First-principles data

crystal	symmetry	system	theory	remark	result
AlHF₂ adsorbed on NiAl(110) exposing both Al and Ni atoms	-	-	optB88-vdW//rev-vdW-DF2	the same calculation in rev-vdW-DF2 missed its lab check	chemisorption or physisorption energy (negative if bound) -1.85 eV; formation energy with Al(s), HF(g) and H₂(g) as reference states -4.34 eV
Ta	Im3̄m, #229	self-supporting film (orientation (111), thickness 0.67 nm), number of atomic layers N = 7	r²SCAN	magnetic here, unlike the bulk, perhaps spuriously; functionals differ widely on its moments	density of states at the Fermi level 0.550 states/(eV atom)
a-InGaZnO₄ (cooling rate 3 K/ps)	-	Ga atom (with a share of the trapped electrons; neighbours O at 1.87, 1.87 and 1.98 Å; nearest metal In at 2.60 Å; 1.51 Å from the defect) at an O vacancy holding one H (charge -1; as H on metal; the missing O was bonded to 2 In and 1 Ga; nearest metals Ga at 1.5 Å, In at 1.8 Å, In at 2.3 Å, Zn at 3.1 Å and Zn at 3.2 Å)	HSE06 on r2SCAN geometries	such values missed their lab check; a learned potential made the glass; it may ionize in a larger cell; metals trap two of the electrons, and in HSE06 such forms are almost never as stable as charge +1; the sign means little, as η is near 1	⁷¹Ga QCC (C_Q) -22.2 MHz; electric-field-gradient (EFG) asymmetry η 0.94
α-cristobalite SiO2(101) with 4.9 single silanols per nm²	-	band of the antisymmetric N-C stretch of CH3 bonded to N (mixed with the rock of CH3 bonded to N; skeletal bend at Si bonded to two C, N and O; one mode per cell) at the reacting site after the step O-H* + SiMe2(NMe2)2 → O-SiMe2(NMe2)* + HNMe2, 1.6 nm² cell	r2SCAN+rVV10	such values missed their lab check in r2SCAN+rVV10; the product may have lower forms	harmonic normal-mode frequency 1152 cm^-1
the gas-phase dissociative ionization e⁻ + SH(OEt) → S(OEt)⁺ + H + 2 e⁻	-	-	r2SCAN-D4//ωB97X-D3(BJ)	not checked against measurements	thermodynamic threshold energy at 0 K 11.64 eV
reaction of HBr with Ga(OH)₂(H₂O)–AsH₂ (model compound for GaAs) that cleaves the Ga–As linkage in aqueous solution	-	reactants plus 3 explicit H2O, preformed etchant complex conc. 1 M, incoming group attaches to the metal first	ωB97M-V/SMD//B3LYP-D4	this method missed its lab check; the change with temperature is unreliable; the metal has fewer neighbors than in many solids, so may react far more easily than its film; the metal may hold too few waters; ωB97M-V's barriers on metals are below measured ones	overall free-energy barrier ΔG‡ (80 °C, largest climb from the reactants or any earlier minimum) 79.8 kJ/mol; log10 of the pseudo-first-order Eyring rate constant per bond in s⁻¹ at 80 °C and 1 mol/L preassociated etchant 1.1
dissociative electron attachment to gas-phase GaBr₂I yielding GaBr₂⁻ + I	-	-	ωB97M-V//ωB97X-D3(BJ)	not checked against measurements	thermodynamic threshold energy at 0 K -0.42 eV
amorphous InZnO_x (In/Zn = 1/1)	-	O atom (bonded to 2 In and 2 Zn; 2.74 Å from the defect) at an O vacancy holding one H (charge -1; as H on metal; the missing O was bonded to 2 In and 1 Zn; nearest metals In at 1.6 Å, In at 1.8 Å, Zn at 2.3 Å, In at 3.2 Å and In at 3.3 Å)	r²SCAN	such values missed their lab check; a learned potential made the glass; the structure isn't a minimum in HSE06; it may ionize in a larger cell; metals trap two of the electrons, and in HSE06 such forms are almost never as stable as charge +1	C_Q (e²qQ/h) of ¹⁷O 1.44 MHz; electric-field-gradient (EFG) asymmetry η 0.40
bare Ir(111)	-	N atom (bonded to 3 H, and to Ir of the surface) of intact adsorbed NH3, coverage 0.98 per nm²	RPBE ΔSCF on r2SCAN+rVV10 geometries	-	N 1s XPS peak position on a Fermi-referenced binding-energy scale calibrated with one measured line 400.12 eV
interstitial metal atom, Ru, in a-SiN:H with hydrogen concentration of 20 at.%	-	charge state 0, averaged over cells	r2SCAN+rVV10 on r2SCAN geometries	not checked against measurements; the glass is a bond-switching model; a lower path may be missing; an electronic state is unsure	energy barrier to migrate 10 Å from the most stable site 3.18 eV
Si(001)-(2×1) surface terminated with hydrogen except at the reaction site	-	band of the antisymmetric deformation of SiH3 bonded to Ge (2 modes per cell) at the reacting site after the step SiH4(g) → SiH3* + H* (at the two atoms of one dimer (bare Si and bare Ge)), 2.4 nm² per periodic cell	GGA-PBEsol	the product may have lower forms	ω_harm (intensity-weighted mean) 889 cm^-1
a-InGaZnO (In:Ga:Zn = 10:1:1)	-	O atom (bonded to 3 In and 1 Ga at 1.85 to 2.42 Å), melt-quench model no. 4, without defects	HSE06 on r2SCAN geometries	such values missed their lab check; a learned potential made the glass	C_Q (e²qQ/h) of ¹⁷O -2.45 MHz
surface reaction AlHCl_ads → AlH_ads + Cl_ads on single-crystal W(110)	-	-	r2SCAN+rVV10//rev-vdW-DF2	this method puts whole depositions too far uphill	reaction energy relative to isolated adsorbed species, without coadsorbate interactions 0.03 eV
FeSi-type RuSi	-	interstitial W atom (Wᵢ), μ_i = μ_i(pure element) for every species	r2SCAN with HSE06 band edges	an unsure finite-size correction; a lower state may be missing; not checked against measurements	formation energy with the Fermi level at midgap 7.19 eV; ground-state defect charge for E_F − E_V = E_g/2 2 e
MoOClBr⁺ formation from gaseous MoO₂ClBr⁺ by neutral loss of O	-	-	ωB97M-V//ωB97X-D3(BJ)	not checked against measurements	dissociation energy (T = 0 K) 3.85 eV
polar orthorhombic (Pca21) HfO2 with Ti on 12.5% of the cation sites	-	(111) film at -2% biaxial strain, one quasi-random Hf28Ti4O64 cell, single domain, axis 1 the long one and 3 along the polarization as counted from fluorite	r2SCAN+rVV10	not checked against measurements	stiffness matrix element C44 96 GPa; stiffness matrix element C55 105 GPa; stiffness matrix element C66 147 GPa
reconstruction of the F-bearing fluorinated (101̄0) face of hexagonal wurtzite ZnO, after HF adsorption (1.5 molecules nm⁻²)	-	1.34 nm² slab cell	r2SCAN+rVV10	a rebuilt layer, which a real surface needn't reach	⟨q_Bader⟩ before modification, surface Zn sites taking up 1 added F 1.32 e; mean Bader charge of surface Zn bonded to 1 added F, after modification 1.41 e; avg. length of intact Zn–F/Zn–O back bonds, before modification, surface Zn binding 1 added F 1.968 Å; bond distance averaged over the intact back bonds from surface Zn carrying 1 added F to its F and O neighbors, after modification 2.008 Å
4H-CSi	-	Gd incorporated on the Si sublattice (Gd_Si), 4H, Si(k) site, q = -1, free-carrier scattering neglected, directionally averaged	r2SCAN + T-matrix and Boltzmann transport	this method missed its lab check on dopants that give free carriers; the defect's scattering is probably a little low	defect concentration at which κ_latt(300 K) is 10% below its defect-free value 1.6e+18 per cm³; defect concentration at which κ_latt(300 K) is 50% below its defect-free value 3.2e+19 per cm³
lone Ru adatom at a B step of Ru(0001) whose edge carries Si in every third site, the step having a triangular microfacet	-	-	r2SCAN+rVV10	this method missed its lab check on barriers; functionals disagree on its spin; the slab's magnetism may be an artefact; the added element's arrangement is assumed	upper-terrace diffusion barrier (hopping) 0.641 eV; step-edge diffusion barrier (hopping along the step's foot) 0.705 eV; step-descent barrier by hopping, from the upper step edge 0.773 eV; E_ES (hopping), descent saddle relative to terrace saddle 0.300 eV; energy barrier for an adatom at the upper step edge to descend by exchange with a step-edge atom 0.219 eV; Ehrlich–Schwoebel barrier for exchange (step-descent saddle energy minus terrace saddle energy) -0.255 eV
Al₃Ni	Pnma, #62	interstitial C atom (Cᵢ)	GGA-PBEsol	not checked against measurements	formation energy above that of the most favorable C site, at the Al-rich extreme where the formation energy of a native defect falls to zero 0.41 eV; formation energy above that of the most favorable C site, at the Ni-rich extreme where the formation energy of a native defect falls to zero 0.00 eV; E_f − E_f,min for C sites at mid-range chemical potentials 0.00 eV
isolated neutral Sc–Mn diatomic system	-	ΔE = E_pair − ΣE_atom, lowest electronic state identified	scalar-relativistic CCSD(T)	not checked against measurements	interaction energy at a separation of 0.25 Å 6150.5 eV; interaction energy at a separation of 0.3 Å 3962.0 eV; interaction energy at a separation of 0.35 Å 2650.0 eV; interaction energy at a separation of 0.4 Å 1847.4 eV; interaction energy at a separation of 0.45 Å 1339.9 eV; interaction energy at a separation of 0.5 Å 1000.3 eV
an isolated pair of neutral Nb and Xe atoms	-	lowest electronic state found, classical scattering by the repulsive part of the potential, by centre-of-mass energy	scalar-relativistic ωB97M-V	not checked against measurements	momentum-transport cross section for collisions at 100 eV 5.89 Å²; momentum-transport cross section for collisions at 300 eV 3.63 Å²; momentum-transport cross section for collisions at 1000 eV 1.94 Å²; momentum-transport cross section for collisions at 3000 eV 1.04 Å²
gas-phase dissociative ionization e⁻ + AlMe(hfac) → AlMe + hfac⁺ (rearranged) + 2 e⁻	-	hfac: hexafluoroacetylacetonato	r2SCAN-D4//ωB97X-D3(BJ)	not checked against measurements	thermodynamic threshold energy at 0 K 15.56 eV
W segregated to the coincidence interface between Mo(110) and body-centered cubic Ta(110)	-	1 solute per 0.63 nm², 9:8 surface unit cell match, twist angle 19.5°, Ta strain 1.1% and 1.1%	GGA-PBEsol	the same calculation in r2SCAN missed its lab check; an idealized interface, with no sites tried inside the Ta; an atom of the conductor has entered the other material	ΔW_sep per solute atom (Rice-Wang), solute on the Mo fracture surface, negative for embrittlement 0.00 eV